Ag at the Cu position in fluorite-type CuAl2 (1 out of 8) was studied in MACE-MPA-0 (machine-learned potential), where its substitution energy equals 0.61 eV. Within DFT-PBE, Al at the Si position (site 1 of 2) in ordered Ge0.5Si2.5N4 [I-4] (1 out of 10) is found to have a substitution energy of 0.95 eV. Hf at the La position in TiZnLa2O6 [R-3] (1 out of 6) was studied in PET-OMat-S (machine-learned potential), where its substitution energy equals 1.11 eV. Within DFT-r2SCAN, Ta substituting for Ti in TiAl3 [C2/m] (1 in 8) (remark: doubtful: it includes the strain energy of another functional's geometry) is found to have a substitution energy of 0.59 eV. Pb at the As position in Ag3AsS3 [R3c] (1 out of 4) was studied in DFT-PBE (remark: doubtful: it includes the strain energy of another functional's geometry), where its substitution energy equals -0.17 eV. Within DFT-r2SCAN, Br substituting for Se (4-fold site) in wilkmanite (Ni3Se4) [C2/m] (1 in 16) is found to have a substitution energy of 0.16 eV. Mg at the Ga position (next to 3 As and 1 P) in ordered In0.75Ga0.25P0.125As0.875 [Pm] (1 out of 4) was studied in DFT-r2SCAN, where its substitution energy equals 0.19 eV. Zr substituting for Ti (site 3 of 3) in HfTi3C2N2 [Pm] (1 in 12) was studied in DFT-PBE, where its substitution energy equals 0.33 eV. Si at the Sb position in ordered AlAs0.8Sb0.2 [I-4] (1 out of 4) was studied in SevenNet-0 (machine-learned potential), where its substitution energy equals 0.61 eV. Within r2SCAN+rVV10, S at the N position in CrN [I4/mmm] (1 out of 16) (remark: doubtful: it includes the strain energy of another functional's geometry) is found to have a substitution energy of 3.72 eV. Within DFT-PBE, La at the Sr position in ordered Ba0.5Sr0.5NbO3 [Fm-3m] (1 out of 4) (remark: doubtful) is found to have a substitution energy of 0.48 eV. Within DFT-PBEsol, Si at the Al position in ordered LiIn0.5Al0.5Se2 [I-4] (1 out of 4) is found to have a substitution energy of 2.45 eV. Within DFT-PBE, Ge substituting for Si in Si2N2O [Cmc21] (1 in 12) (remark: doubtful: it includes the strain energy of another functional's geometry) is found to have a substitution energy of 2.86 eV. Se at the As position in BeLiAs [P4/nmm] (1 out of 8) was studied in DFT-PBEsol (remark: doubtful), where its substitution energy equals 0.41 eV. Cu at the Ge position in GeSb2S2Te2 [R3m] (1 out of 4) was studied in rev-vdW-DF2, where its substitution energy equals 0.87 eV. Fe at the W position (site 1 of 4) in ordered WS0.25Se1.75 [P3m1] (1 out of 12) was studied in DFT (LDA) (remark: doubtful: it includes the strain energy of another functional's geometry), where its substitution energy equals 2.08 eV.